First-principles data

Task: estimate the r2SCAN+rVV10 with HSE06 band edges result for Gd on Mo's site in 2H-MoS2 [P63/mmc] (remark: a charge may not be stable; this method missed its lab check).
Answer: lowest stable charge state q -3 e

Q: What does DD-RSH-CAM give for an interstitial Al atom (Alᵢ) in wurtzite cadmium sulphide [P6₃mc] (remark: a further charge may be stable; a lower state may be missing; this method missed its lab check)?
A: The lowest stable charge state q is 0.00 e.